Computed values

Bi25 O40 V1 (C2, no. 5) | r2SCAN | total magnetic moment per atom 0.00 μB per atom
cubic Hf3N4 (I-43d) | r2SCAN | total magnetic moment per atom 0.00 μB per atom
Co4MnS8 (C2/m) | r2SCAN | total magnetic moment per atom 0.25 μB per atom
Mn1 O32 S7 Te8 (P1, no. 1) | r2SCAN (remark: the magnetic order is undecided) | total magnetic moment per atom 0.06 μB per atom
Ba2 F2 O2 (C2/m, no. 12) | r2SCAN | total magnetic moment per atom 0.00 μB per atom
Na15 Sn4 (I-43d, no. 220) | r2SCAN | total magnetic moment per atom 0.00 μB per atom
parkerite-type Pd3Bi2Se2 | r2SCAN | total magnetic moment per atom 0.00 μB per atom
As24 Cd16 Cr1 P8 Sn15 (P1, no. 1) | r²SCAN+rVV10 | total magnetic moment per atom 0.00 μB per atom
Ge1 N16 Ti7 Zn8 (P1, no. 1) | r²SCANh | total magnetic moment per atom 0.00 μB per atom
Ba1 Cu1 Sb1 (P6_3/mmc, no. 194) | r²SCAN+rVV10 | total magnetic moment per atom 0.00 μB per atom
gadolinium tritelluride (Cmcm, no. 63) | optB86b-vdW (remark: the magnetic order is undecided) | total magnetic moment per atom 0.00 μB per atom
Au9 Na1 Zn3 (C2/m, no. 12) | r2SCAN | total magnetic moment per atom 0.00 μB per atom
Hf1 O5 Sc2 (Cmc2_1, no. 36) | r2SCAN | total magnetic moment per atom 0.00 μB per atom
AgCd2GaSe4 (I-42m) | r²SCAN+rVV10 | total magnetic moment per atom 0.00 μB per atom
ordered Hf0.25Zr0.75N (Pm-3m, no. 221) | r²SCAN+rVV10 | total magnetic moment per atom 0.00 μB per atom
CuZn3Ni36O40 (P-1) | HSE06 (remark: the magnetic order is undecided) | total magnetic moment per atom 0.09 μB per atom
Co4AlSi3 (R3) | r2SCAN (remark: the magnetic order is undecided) | total magnetic moment per atom 0.00 μB per atom
Pd1 S1 Sn1 (P2_13, no. 198) | r2SCAN | total magnetic moment per atom 0.00 μB per atom
Te2 Tl1 Y1 (R-3m, no. 166) | r²SCAN+rVV10 | total magnetic moment per atom 0.00 μB per atom
Ba1 Hf1 O6 Sn1 Sr1 (F-43m, no. 216) | r2SCAN | total magnetic moment per atom 0.00 μB per atom
F6 Mg1 Na4 (R-3c, no. 167) | r2SCAN | total magnetic moment per atom 0.00 μB per atom
ScP5 (P21/m) | r2SCAN | total magnetic moment per atom 0.00 μB per atom
Al1 S3 Tm1 (Ama2, no. 40) | HSE06+D3 (remark: 4f moments left out) | total magnetic moment per atom 0.00 μB per atom
Na2CaSnS4 (I-4) | r2SCAN | total magnetic moment per atom 0.00 μB per atom